Simulation summary

With r²SCAN+rVV10, we obtain for LiAl5Te4 (space group I-4) a theoretical minimum vertical gap between the valence and conduction bands of 1.64 eV.

With r2SCAN meta-GGA, we obtain for Mg2Nb2C (space group P-3m1) a net spin moment of 0.00 μ_B/atom.